We ran r²SCAN on CoHfSi (space group Pnma, orthorhombic) (-1% biaxial strain in the (010) plane) and found that its atomic volume is 14 Å3/atom.

When carbon bisulfide (space group P42/mnm, tetragonal) is calculated with CHGNet 0.3.0+D3(BJ) (machine-learned potential) (remark: doubtful: it relaxed to a cell whose proportions differ from the given one's by over 8%), the atomic volume is 30 Å3/atom.

When BiN2F5 (space group Immm, orthorhombic) (+3% biaxial strain in the (100) plane) is calculated with r²SCAN+D3(BJ), the atomic volume is 18 Å3/atom.

When ZrPtAu7 (space group Imm2) is calculated with HSE, the atomic volume is 18 Å3/atom.

When Zr2HfN (space group Immm, orthorhombic) (-0.75% biaxial strain in the (001) plane) is calculated with r²SCAN, the atomic volume is 18 Å3/atom.

When AuRuTi4 (space group P4/mmm, tetragonal) is calculated with GGA-PBEsol, the atomic volume is 16 Å3/atom.

When NiInLi2F8 (space group Cmmm, orthorhombic) (at 9 GPa) is calculated with HSE, the atomic volume is 10 Å3/atom.

When TaBa2O4 (space group I4/mmm, tetragonal) (-1.6% uniaxial strain along [001]) is calculated with MACE-MPA-0 (machine-learned potential), the atomic volume is 17 Å3/atom.

When InPd2Hf (space group P4/mmm, tetragonal) (-0.75% uniaxial strain along [100]) is calculated with r²SCAN, the atomic volume is 18 Å3/atom.

We ran HSE on Au2La3 (space group P4/mbm, tetragonal) and found that its atomic volume is 30 Å3/atom.

When NiRu2Hf3 (space group I4/mmm, tetragonal) (I4/mmm order with 56% unlike pairs) is calculated with MACE-MPA-0 (machine-learned potential), the atomic volume is 17 Å3/atom.

We ran r²SCAN on Mo5Ge (space group Cmmm, orthorhombic) and found that its atomic volume is 15 Å3/atom.

We ran MEAM (force field) on Ni7W6 (space group R-3m, rhombohedral) (+1% biaxial strain in the (0001) plane) and found that its atomic volume is 12 Å3/atom.

When TiPt2SSe5 (space group P3m1) (+2% biaxial strain in the (0001) plane) is calculated with GFN1-xTB (tight binding) (remark: doubtful: it relaxed to a cell whose proportions differ from the given one's by over 8%), the atomic volume is 19 Å3/atom.

We ran r²SCAN on SnCu2Te3 (space group Cmc21, orthorhombic) (-2% biaxial strain in the (001) plane) and found that its atomic volume is 28 Å3/atom.

We ran LDA on Sn2H2Cl4 (space group P21/c, monoclinic) (remark: doubtful: it relaxed to a cell whose proportions differ from the given one's by over 8%) and found that its atomic volume is 22 Å3/atom.